First-principles data

Crystal & System & Theory & Remark & Transition level above valence band of 4H-SiC (-1/-2) [eV] & Transition level below conduction band of 4H-SiC (-1/-2) [eV] & Transition level above valence band of amorphous SiO2 (-1/-2) [eV] & Transition level below conduction band of amorphous SiO2 (-1/-2) [eV] \\
\hline
interstitial C near the interface of nitrided SiO2 on the polar faces of 4H-SiC & 5.4 Å into the 4H-SiC from interface 2, the C face, (000-1), of 4H-SiC against nitrided SiO2, bonded to 1 C + 2 Si at charge +2, bonded to 4 Si at charge -2 & HSE06 hybrid DFT & one site in one model; the defect moves or rebonds away from this site; its depth differs with its charge; this method missed its lab check & 2.97 & 0.16 & 5.31 & 2.17 \\